Computed values

Mg2Zr5O12 (P-1), (02-1) facet / r2SCAN / surface energy γ 1.05 J m-2
Zn2PtO4 (Cm), (010) facet / r2SCAN / surface energy γ 1.79 J m-2
beryllium molybdate (BeMoO4) (I-4), (213) facet / r2SCAN+rVV10 (remark: may be polar) / surface energy γ 0.58 J m-2
Sc2Mg3Sn3 (P6_3/mcm), (10-10) facet / r2SCAN / surface energy γ 0.94 J m-2
Rb2Hf3Te7 (P6_3/m), (0001) facet / r2SCAN+rVV10 / surface energy γ 0.34 J m-2
Sc2AsSe (R-3m), (10-14) facet / r2SCAN / surface energy γ 0.63 J m-2
LaRh2P2 (P4/nmm), (211) facet / r2SCAN / surface energy γ 1.18 J m-2
Os2Te3Se (P2_1), (100) facet / r2SCAN+rVV10 / surface energy γ 1.33 J m-2
Zn2Sn2SbP3 (C2), (001) facet / r2SCAN+rVV10 / surface energy γ 0.79 J m-2
LaCo2B2 (I4/mmm), (001) facet, another cut, no spin / r2SCAN / surface energy γ 1.74 J m-2
CdZn3(NH2)2F6 (Pmn2_1), (110) facet / r2SCAN / surface energy γ 0.31 J m-2
Sc6InGa (Fm-3m), (110) facet / r2SCAN / surface energy γ 1.35 J m-2
Hf2BN (P6_3/mmc), (10-12) facet / r2SCAN / surface energy γ 2.39 J m-2
Bi9Sn8Te9 (C2/m), (11-1) facet / r2SCAN+rVV10 (remark: perhaps lowered by a distortion) / surface energy γ 0.37 J m-2
ZnScInSnO6 (R3), (11-20) surface / r2SCAN / surface energy γ 1.50 J m-2
ErCuZn2O4 (P-3m1), (10-10) surface / r2SCAN / surface energy γ 0.97 J m-2
Pb12HgZr11O36 (P1), (112) surface / r2SCAN (remark: perhaps lowered by a distortion) / surface energy γ 0.80 J m-2
SrLaPrCo2ThO8 (P4mm), (103) surface / r2SCAN / surface energy γ 0.94 J m-2
Ba2VI6 (P2_1/c), (100) facet / r2SCAN+U+rVV10 / surface energy γ 0.29 J m-2
V3Mo2Re4N8 (Pmn2_1), (011) facet / r2SCAN / surface energy γ 2.76 J m-2
Ti5Re3OsPd (P4/mmm), (111) facet / r2SCAN / surface energy γ 3.03 J m-2
Nb5Ge3C (P6_3/mcm), (10-10) facet / r2SCAN+rVV10 / surface energy γ 2.39 J m-2
KCuHfSe3 (P2_1/m), (10-1) facet / r2SCAN / surface energy γ 0.34 J m-2
TlLa7GaAl7O24 (R3), (2-1-13) facet / r2SCAN / surface energy γ 1.49 J m-2